First-principles data

When In<sub>5</sub>IrCe (P4/mmm, No. 123) is calculated with GGA-PBEsol, the lattice parameter a is 4.650 Å and the cell parameter along the c axis is 7.401 Å. Experiment gives it a = 4.67, c = 7.5 Å (HoCoGa5 type).
When WHfBaN<sub>4</sub> (P2<sub>1</sub>/m, No. 11) is calculated with HSE, the lattice parameter a is 5.727 Å, the unit-cell parameter b is 5.878 Å, the cell parameter along the c axis is 7.365 Å, the density ρ is 7.848 g/cm^3, the ⟨d<sub>NN</sub>⟩ is 1.985 Å and the ∠(a, c) of the conventional cell is 108.5 deg.